DFT results

Within rev-vdW-DF2, substitutional As at a top-layer Si site of the Si-terminated IrSi(011) surface (axes b < a < c) (remark: this method missed its lab check on pure metals; reference state: a whole plane shifted sideways, so it may depend on the slab's size) is found to have an E_seg (vs. equivalent site 4.5 Å deep, negative when this site is preferred) of -0.90 eV.
one Ru adatom on 2% biaxially tensile-strained free-standing monolayer 1H-MoS2 with two S vacancies, one on each face, as near as they can be (where it lands, in a periodic sheet of 79 atoms) was studied in HSE06+rVV10 on r2SCAN+rVV10 geometries, where its energy of the highest occupied state referenced to the atom-side vacuum level equals -5.91 eV and its lowest unoccupied molecular orbital (LUMO) energy with respect to the vacuum on the atom's side of the sheet equals -4.62 eV.
An In atom (bonded to 6 O at 2.08 to 2.46 Å) in amorphous indium gallium zinc oxide with an atomic ratio of In:Ga:Zn = 4:1:1 (defect-free, quenched sample 3) was studied in LAK on r2SCAN geometries (remark: such values missed their lab check, which had only other elements; a learned potential made the glass), where its ¹¹⁵In quadrupolar coupling constant C_Q equals -113 MHz.
Within RPBE//r2SCAN+rVV10, the removal of one surface atom as Al(g) on Al(100) slab, initially bare, with H surface coverage of 18.9 atoms per square nanometre (1.27 nm² cell) (remark: not checked against measurements; an upper bound) is found to have a removal energy at the easiest site found, with any ligands taken from the surface of 3.25 eV.
the gas-phase reaction Ga(NEtMe)3 + H2S → Ga(NEtMe)2(SH) + HNEtMe was studied in r2SCAN-D4//PBE0-D3(BJ) (remark: not checked against measurements), where its 298 K reaction enthalpy equals -63.7 kJ mol⁻¹.
Within r2SCAN+rVV10//rev-vdW-DF2, the reaction Ru(cyclo[C(CHCH3)CHCHCHCH])(EtCp)* → Ru(EtCp)* + cyclo[C(CHCH3)CHCHCHCH]* on Ru(10-11) (remark: the same calculation in rev-vdW-DF2 missed its lab check; close to its periodic image, so may depend on the cell's size; no saddle, and the path may rise further) is found to have an energy barrier of the proposed pathway from the adsorbed reactant of 1.30 eV.
Within ωB97M-V//ωB97X-D3(BJ), the gas-phase dissociative electron attachment e⁻ + CH2=C=O → CHCO + H⁻ (parent molecule: ketene) (remark: not checked against measurements) is found to have a 0 K thermochemical limit for the reaction of 3.75 eV.
P at the Σ7(321)[-111] symmetric tilt GB in bcc Mo (substituting for Mo, 1.08 solute atoms per nm²) was studied in r2SCAN + Landauer transport (remark: this method missed its lab check on pure metals' clean boundaries; may not be converged), where its segregation-induced change in GB specific resistance equals 0.066 fΩ m², its specific resistance equals 0.833 fΩ m², its 1 − T̄ (T̄ = mean electron transmission probability) equals 49.8 % and its conductance per area from the Landauer formula equals 0.5982 ×10¹⁵ S/m².
Within ωB97X-D3(BJ), the gas-phase addition MoO2Br2 + HCHO → Mo(HCOO)(OH)Br2 is found to have a molar reaction entropy Δ_rS at T = 298 K and p = 1 bar of -142.5 J/(mol K) and a ΔZPE_rxn of 11.0 kJ mol⁻¹.
The point defect P_{N} in beta-Si3N4 (charge +1, spin 1/2, on the N site with 3 Si at a mean 1.73 Å, about C3h symmetry, nucleus: Si with 4 N at 1.72 to 1.73 Å, 4.38 Å from the atom with the most spin, mean of 6 alike) was studied in r2SCAN on HSE06 geometries (remark: this charge is never the stable one; the isotropic part lacks core polarization), where its ²⁹Si Fermi contact term equals -0.70 MHz and its b(²⁹Si) (A∥ = a + 2b) equals -0.24 MHz.
Within RPBE//rev-vdW-DF2, CoH(PF3)* on Al/Co-terminated CoAl(110) (remark: the same calculation in rev-vdW-DF2 missed its lab check; a ligand is bound by another atom than usual; the program warned about an electronic state; some starts fell apart, so it may be short-lived) is found to have a reaction energy to form it from solid cobalt and gaseous HF, PH3 and H2 of -1.40 eV.
Within HSE06-D3(BJ)//r2SCAN+rVV10, the etch step (*O)2(*S)SiF + H2O(g) → (*O)(*S)SiF(OH) + *OH (H2O breaking the Si-O back bond; S in place of one of the site's O neighbours) on hydroxylated α-cristobalite SiO2(101) with 4.9 single silanols per nm² (1.63 nm² cell) (remark: not checked against measurements) is found to have an adsorption energy E_ads prior to reaction, with negative values for exothermic adsorption of -0.61 eV, an energy of reaction, separated reactants to product of 0.43 eV and a reaction energy relative to the separated reactants, at the most favorable site found of -0.09 eV.